When Sc2Ba3F12 in P4/mbm is calculated with HSE06, on the structure from r²SCAN, the high-frequency dielectric constant (HSE06) is 2.37.